Computed values

*CCF$_3$ → *CCF$_2$ + *F over Ir(100) | optB88-vdW//rev-vdW-DF2 (remark: the same calculation in rev-vdW-DF2 missed its lab check) | activation barrier from the adsorbed reactant 1.02 eV